{"formula": "Ga-doped (10^20.47 cm⁻³) GeSi with x_Si = 10% and a growth temperature of 400 °C", "xc": "VASP (PBEsol with hybrid band edges)", "log10 of the holes per cm³": 20.47, "log10 of the solubility per cm³": 19.97}